DFT results

crystal	symmetry	case	method	electronic density of states near the Fermi level (within about 0.4 eV) [states/eV per atom]
WSnSe4	Pmn21	on the lattice of WSnS4	r2SCAN+rVV10	0.429